Computed values

Q: What does r²SCAN give for a substitutional Ni impurity at the Au site in Hf-Pt-Au compound Hf4Pt3Au (Pm) (substitution level 1/4)?
A: The density of states N(E) averaged over approximately EF ± 0.4 eV is 0.604 states/eV per atom.

Task: estimate the r2SCAN+D3(BJ) result for a neutral vacant W site (site 1 of 3) in VW3Se8 (vanadium tungsten selenide) (Pmm2) (24-atom simulation cell).
Answer: density of states N(E) averaged over approximately EF ± 0.4 eV 0.313 states/eV per atom

Task: estimate the r²SCAN result for a neutral Mg-on-Sn antisite (site 1 of 2) in Mg5AgSn4 (P4/mmm) (40-atom cell).
Answer: density of states N(E) averaged over approximately EF ± 0.4 eV 0.383 states/eV per atom

Q: What does r²SCAN give for MgMn6P4 (P-6m2)?
A: The density of states N(E) averaged over approximately EF ± 0.4 eV is 0.422 states/eV per atom, the DOS spin polarization near EF is -0.09 % and the max. atomic spin moment ms is 2.870 Bohr magnetons.

Task: estimate the GGA-PBEsol result for a substitutional Ni impurity at the Pd site (site 2 of 4) in Pd-Cu-Bi compound Pd9Cu2Bi (P4/mmm) (substitution level 1/18).
Answer: density of states N(E) averaged over approximately EF ± 0.4 eV 0.876 states/eV per atom, DOS spin polarization near EF -10.15 %, total spin moment per cell 1.613 Bohr magnetons and max. atomic spin moment ms 0.727 Bohr magnetons

Task: estimate the HSE03 result for MAX-phase Ti2GaN.
Answer: density of states N(E) averaged over approximately EF ± 0.4 eV 0.336 states/eV per atom

Task: estimate the GGA-PBEsol result for Ta substituting for Mg (6-fold site) in Mg2Mo3O8 (P63mc) (1 in 4) (remark: doubtful: a label or description may not fit the structure that was computed).
Answer: density of states N(E) averaged over approximately EF ± 0.4 eV 0.168 states/eV per atom

Task: estimate the vdW-DF-cx result for α-SnO.
Answer: density of states N(E) averaged over approximately EF ± 0.4 eV 0.051 states/eV per atom

Q: What does r2SCAN+rVV10 give for CaIrFeGe2 (calcium iridium iron germanide) (I-4m2)?
A: The density of states N(E) averaged over approximately EF ± 0.4 eV is 0.549 states/eV per atom, the DOS spin polarization near EF is -13.07 % and the max. atomic spin moment ms is 2.778 Bohr magnetons.

Q: What does HSE give for a neutral Pt vacancy (next to 3 Pt) in Ba2Pt3Ga (Pmm2) (24-atom cell)?
A: The density of states N(E) averaged over approximately EF ± 0.4 eV is 0.355 states/eV per atom.

Task: estimate the HSE result for IrIn3 (Pnma).
Answer: density of states N(E) averaged over approximately EF ± 0.4 eV 0.296 states/eV per atom

Q: What does HSE give for a substitutional Na impurity at the Hf site in Hf-Zr-V compound HfZrV4 (F-43m) (substitution level 1/4)?
A: The density of states N(E) averaged over approximately EF ± 0.4 eV is 0.941 states/eV per atom.

Task: estimate the r²SCAN result for La2Zn4Al3Si (lanthanum zinc aluminum silicide) (C222).
Answer: density of states N(E) averaged over approximately EF ± 0.4 eV 0.262 states/eV per atom

Q: What does MS0 give for a substitutional Au impurity at the Ag site in Sc-Ag-Al compound Sc2AgAl2 (P4/mbm) (substitution level 1/6)?
A: The density of states N(E) averaged over approximately EF ± 0.4 eV is 0.622 states/eV per atom.

Q: What does TM give for YbCo2Si2 (ytterbium cobalt silicide) (Fmmm)?
A: The density of states N(E) averaged over approximately EF ± 0.4 eV is 0.442 states/eV per atom.

Task: estimate the optB86b-vdW+U result for Mg2VO4 (magnesium vanadium oxide) (Fd-3m).
Answer: density of states N(E) averaged over approximately EF ± 0.4 eV 0.351 states/eV per atom, DOS spin polarization near EF 100 % and max. atomic spin moment ms 1.113 Bohr magnetons

Q: What does r²SCAN give for Ca2MnNi4Ge3 (calcium manganese nickel germanide) (C222) (remark: not the ground state)?
A: The density of states N(E) averaged over approximately EF ± 0.4 eV is 0.621 states/eV per atom, the DOS spin polarization near EF is 0.28 % and the max. atomic spin moment ms is 3.882 Bohr magnetons.

Q: What does BEEF-vdW give for neutral interstitial As in InGa3N2As2 (Pm) (32-atom simulation cell)?
A: The density of states N(E) averaged over approximately EF ± 0.4 eV is 0.159 states/eV per atom.

Q: What does GGA-PBEsol give for As substituting for P in Hf2NiP (P-1) (1 in 8)?
A: The density of states N(E) averaged over approximately EF ± 0.4 eV is 0.648 states/eV per atom.

Task: estimate the HISS result for a neutral Rh-on-Ni antisite in Rh3Ni (I4/mmm) (32-atom cell).
Answer: density of states N(E) averaged over approximately EF ± 0.4 eV 0.528 states/eV per atom, DOS spin polarization near EF -5.54 %, total spin moment per cell 17.13 Bohr magnetons and max. atomic spin moment ms 1.499 Bohr magnetons

Q: What does mBEEF give for a neutral vacant Ni site in Co-Pt-Ni-Al compound Co2PtNi2Al3 (Cmmm) (32-atom simulation cell)?
A: The density of states N(E) averaged over approximately EF ± 0.4 eV is 0.751 states/eV per atom.

Task: estimate the HSE result for Ag substituting for Al in β1-Cu3Al (Fm-3m) (1 in 8).
Answer: density of states N(E) averaged over approximately EF ± 0.4 eV 0.221 states/eV per atom

Q: What does r2SCAN+SOC give for HfTiCu3 (P4/nmm)?
A: The density of states N(E) averaged over approximately EF ± 0.4 eV is 0.452 states/eV per atom.

Task: estimate the GGA-PBEsol result for a substitutional C impurity at the N site (next to 2 Hf, 1 Nb and 3 Zr) in HfZr2NbN4 (hafnium zirconium niobium nitride) (P2/m) (substitution level 1/16).
Answer: density of states N(E) averaged over approximately EF ± 0.4 eV 0.361 states/eV per atom

Q: What does GGA-PBEsol give for a neutral vacant Co site (next to 4 Al and 8 Co) in Ti-Co-Al compound TiCo6Al (P4/mmm) (32-atom simulation cell)?
A: The density of states N(E) averaged over approximately EF ± 0.4 eV is 1.261 states/eV per atom, the DOS spin polarization near EF is -60.06 %, the total spin moment per cell is 24.02 Bohr magnetons and the max. atomic spin moment ms is 1.504 Bohr magnetons.

Q: What does GGA-PBEsol give for TiNbAlC (titanium niobium aluminum carbide) (P-3m1)?
A: The density of states N(E) averaged over approximately EF ± 0.4 eV is 0.347 states/eV per atom.

Task: estimate the r2SCAN+SOC result for neutral interstitial Si in Zr5TaSi4 (zirconium tantalum silicide) (P4/m) (30-atom simulation cell).
Answer: density of states N(E) averaged over approximately EF ± 0.4 eV 0.476 states/eV per atom

Task: estimate the LDA result for a substitutional In impurity at the Al site (5-fold site) in LaAl3Si (lanthanum aluminum silicide) (I4mm) (substitution level 1/15).
Answer: density of states N(E) averaged over approximately EF ± 0.4 eV 0.468 states/eV per atom

Q: What does OFR2 give for a substitutional Sn impurity at the Al site (next to 10 Al and 3 Co) in Co-Al compound Co2Al5 (P63/mmc) (substitution level 1/20)?
A: The density of states N(E) averaged over approximately EF ± 0.4 eV is 0.286 states/eV per atom.

Task: estimate the GGA-PBEsol result for neutral interstitial Mn in Mn4FeGe3 (manganese iron germanide) (P-31m) (32-atom simulation cell) (remark: doubtful).
Answer: density of states N(E) averaged over approximately EF ± 0.4 eV 0.788 states/eV per atom, DOS spin polarization near EF -14.80 %, total spin moment per cell 40.75 Bohr magnetons and max. atomic spin moment ms 2.898 Bohr magnetons

Task: estimate the GGA-PBEsol result for the (0001) face of Pd2Se3 (palladium selenide) (R-3c) (d_slab = 10.9 Å).
Answer: density of states N(E) averaged over approximately EF ± 0.4 eV 0.501 states/eV per atom

Task: estimate the HSE03 result for Sc4BiSe2 (P21/m).
Answer: density of states N(E) averaged over approximately EF ± 0.4 eV 0.517 states/eV per atom